We ran PBEsol on r2SCAN+rVV10 geometries on scandium-doped TiO₂ anatase (2 Sc in place of titanium and 1 vacant oxygen site in 24 formula units) (lowest-energy config. found, stress = 0, s.g. Pmm2, ideal-anatase axes a ≤ b) (remark: not checked against measurements) and found that its mean Born effective charge of O along a is -3.21 e, its mean Born effective charge of O along b is -3.04 e and its mean Born effective charge of O along c is -2.79 e. When the recoil ejection of SiH from the surface of Si(100)-(2×1), with one H on each dimer atom (kick 25° from the outward normal at a random open azimuth to the group SiH as a whole, which has 3 Si-Si bonds to the surface and whose Si lies 1.39 Å below the highest atom, 1.18 nm² cell at 0 K, one trajectory after a recoil of 9.44 eV) is calculated with r2SCAN molecular dynamics, the largest displacement in the slab (as the SiH comes clear) is 1.86 Å.